First-principles data

| formula | functional | net magnetization [μB per atom] |
|---|---|---|
| trirutile WV₂O₆ | DFT-r2SCAN | 0.0 |